Computed values

the reaction CH2CCH* + O* → CH2CC* + OH* on Mo(111) was studied in optB88-vdW//rev-vdW-DF2 (remark: the same calculation in rev-vdW-DF2 missed its lab check), where its activation barrier from the separately adsorbed reactants equals 1.38 eV.
Within RPBE//rev-vdW-DF2, the Langmuir–Hinshelwood step cyclo[C(CHCH)CHCHCHCHCH](a) + O(a) → cyclo[C(CHC)CHCHCHCHCH](a) + OH(a) over Ru(10-15) is found to have an activation barrier from the separately adsorbed reactants of 1.37 eV.